Calculated properties

Compound; Symmetry; Method; Remark; Result
Au2SiSe3; #36; DFT (r2SCAN); without LO-TO splitting; highest zone-center phonon frequency 433 cm-1
BeZnSnPbAs4; I-4; HISS; -; volume 23.9 Å³/atom
V2Mn3; I4/mmm; hybrid DFT (HSE06); doubtful: a missing or small moment may come from starting with too little spin, or none; volume 11.3 Å³/atom
Ti3B4; #71; hybrid DFT (HSE06); -; density of states within about 0.2 eV of the Fermi level 0.224 states/eV per atom